DFT results

With GGA-PBEsol, we obtain for ordered Hf₁.₅Zr₀.₅Sn in P4̄m2, No. 115 an electronic DOS in a window of about ±0.2 eV centered on the Fermi energy of 0.675 states/eV per atom.
Calculations on ordered Ca₂SiSe₃.₅S₀.₅ in Pm, No. 6 with r2SCAN+D3(BJ) (remark: doubtful: it includes the strain energy of another functional's geometry) yield a formation energy of -1.58 eV per atom.
Calculations on SrBi₂S₆ in P3̄1m, No. 162 (+2% uniaxial strain along [1-100]) with r2SCAN meta-GGA yield a unit cell dimension a of 6.755 Å, a unit-cell edge length c of 6.548 Å, a density ρ of 4.559 g/cm3, a mean nearest-neighbor separation of 2.661 Å, a shortest S–neighbor distance in the first coordination shell of 2.608 Å and a maximum first-shell S–neighbour separation r_max of 2.639 Å.
Calculations on LaScRu in P4/nmm, No. 129 with rSCAN yield an electronic DOS in a window of about ±0.2 eV centered on the Fermi energy of 0.709 states/eV per atom.
With GGA-PBEsol, we obtain for CrNi3 in Pm-3m (on the lattice of CrIr3) (remark: without LO-TO splitting) a top zone-centre optical mode of 152 cm⁻¹.
Calculations on KLi₂F₃ in I4/mmm, No. 139 with DFT-LDA yield a formation energy of -3.03 eV per atom.
Calculations on ordered InGaTe₂.₅S₀.₅ in Cm, No. 8 with rVV10 yield a formation energy of -0.28 eV per atom.
With HLE16, we obtain for ordered Mg₀.₅Cd₀.₂₅Zn₀.₂₅S in Amm2, No. 38 an electron band mass of 0.33 m₀.
With GGA-PBEsol, we obtain for ZrSnPt₆ in Fm3̄m, No. 225 a formation energy of -0.70 eV per atom.
With GGA-PBEsol, we obtain for BaGaSiF in P4/nmm, No. 129 a formation energy of -1.63 eV per atom.
Calculations on ordered CuInS₁.₅Te₀.₅ in C2, No. 5 with rev-vdW-DF2 (remark: doubtful: it includes the strain energy of another functional's geometry) yield a formation energy of -0.46 eV per atom.
Calculations on β-PbO₂ in P4₂/mnm, No. 136 with HSE06 hybrid DFT yield a theoretical E_gap of 0.36 eV. Measurements on PbO2 (P42/mnm) find an optical gap of 1.7 eV (β).